Computed values

A tantalum-for-hafnium substitution paired with an yttrium-for-hafnium substitution in ZrHfO4 (Pc, monoclinic) (polar orthorhombic phase, Hf and Zr in alternate (001) planes, charge +1, spin 1/2, about C1 symmetry, nucleus: Hf with 7 O at 2.09 to 2.28 Å, 2.12 Å from the atom with the most spin) was studied in DD-PBE0 on HSE06 geometries (remark: a lower, rearranged state exists; the isotropic part lacks core polarization), where its isotropic ¹⁷⁷Hf hyperfine coupling a equals -15.8 MHz and its axial ¹⁷⁷Hf hyperfine coupling b (A∥ = a + 2b) equals -0.47 MHz.